- TaNb$_3$Ti$_2$C$_3$ (space group #156): PET-MAD-S 1.6 (machine-learned potential) lowest optical phonon at the zone centre (negative if imaginary) 28.17 cm⁻¹
- Ba$_3$MgO (space group #221), +1% biaxial strain in the (001) plane: HSE06 lowest optical phonon at the zone centre (negative if imaginary) -50.54 cm⁻¹
- ordered Cd$_{0.4}$Zn$_{0.6}$O (space group #119): PBEsol lowest optical phonon at the zone centre (negative if imaginary) 47.57 cm⁻¹, mean lattice thermal conductivity at 300 K 13.29 W/(m K), lattice thermal conductivity across the c axis at 300 K 16.47 W/(m K), mean lattice thermal conductivity at 300 K with a single isotope of each element 14.00 W/(m K)
- CaBi$_2$S$_4$ (space group #166): SevenNet-l3i5+D3(BJ) (machine-learned potential) lowest optical phonon at the zone centre (negative if imaginary) 33.87 cm⁻¹
- Sc$_3$AsS$_2$ (space group #71): SevenNet-0 (machine-learned potential) lowest optical phonon at the zone centre (negative if imaginary) 95.31 cm⁻¹
- NbAu (space group P21/m): r2SCAN lowest optical phonon at the zone centre (negative if imaginary) 49.36 cm⁻¹
- Sc$_2$TiN$_3$ (space group #71): HSE06 lowest optical phonon at the zone centre (negative if imaginary) 230.4 cm⁻¹
- Ti4C5 (space group I4/m), on the lattice of Ti4O5: GFN1-xTB (tight binding) lowest optical phonon at the zone centre (negative if imaginary) 242.9 cm⁻¹
- SrAuSb (space group P-6m2): PBEsol lowest optical phonon at the zone centre (negative if imaginary) 28.10 cm⁻¹
- Au$_4$CuSn$_3$ (space group #25): PET-MAD-S 1.6 (machine-learned potential) lowest optical phonon at the zone centre (negative if imaginary) 31.24 cm⁻¹
- Sc$_2$RuCu$_2$ (space group #139): HSE06 lowest optical phonon at the zone centre (negative if imaginary) 124.9 cm⁻¹
- B20 PtAl (space group #198), +3.6% uniaxial strain along [111]: MEAM (force field) lowest optical phonon at the zone centre (negative if imaginary) 35.85 cm⁻¹
- V$_3$Mo$_2$ (space group #166), -0.75% uniaxial strain along [0001]: PBEsol lowest optical phonon at the zone centre (negative if imaginary) 209.0 cm⁻¹
- CaZnO$_2$ (space group #115): PET-OMAD-S (machine-learned potential) lowest optical phonon at the zone centre (negative if imaginary) 191.2 cm⁻¹
- Sr$_2$ZnTe$_2$F$_2$ (space group #115), +1.2% biaxial strain in the (100) plane: PBEsol lowest optical phonon at the zone centre (negative if imaginary) 60.25 cm⁻¹, mean electronic relative permittivity 5.792, long-wavelength refractive index (mean over directions) 2.407
- ordered Ga$_{0.5}$Al$_{0.5}$BN$_2$ (space group #160): r2SCAN lowest optical phonon at the zone centre (negative if imaginary) 139.6 cm⁻¹, mean lattice thermal conductivity at 300 K 20.69 W/(m K), lattice thermal conductivity across the c axis at 300 K 23.52 W/(m K), mean lattice thermal conductivity at 300 K with a single isotope of each element 21.22 W/(m K)